{"compound": "a-Al₂O₃ slab with 7.2 surface OH per nm²", "system": "reaction [C5H7O2]* + Hf(NMe2)4 → NMe2* + [C5H7O2]Hf(NMe2)3* (Hf(NMe2)4 = tetrakis(dimethylamido)hafnium) at a full inhibitor layer of acetylacetone (enol) (bound by Hacac + OH* → C5H7O2* + H2O; 3.6 per nm²), less one molecule per cell,, A = 1.11 nm² per cell", "method": "r2SCAN+rVV10", "remark": "not checked against measurements; one patch of a glass that a learned potential made; the slab has a lower form", "reaction energy (from the separated reactants to the adsorbed products) [eV]": 0.44}
{"compound": "Mo₃Al", "space_group": "Pm3̄n", "system": "Hᵢ, energetically preferred site, H with 3 Mo and 1 Al neighbors, referenced to H₂ gas", "method": "r2SCAN meta-GGA", "remark": "not checked against measurements", "solution energy (without zero-point energy) [eV]": 0.48, "solution energy (with zero-point energy) [eV]": 0.56}